Computed values

formula; space group; system; theory; cell volume per atom [Å3/atom]
RuCo5; Amm2, no. 38; +1.5% biaxial strain in the (100) plane; DFT (PBEsol); 11.0
Ga3AlN4; P-43m, no. 215; -0.5% uniaxial strain along [111]; DFT (PBE); 11.4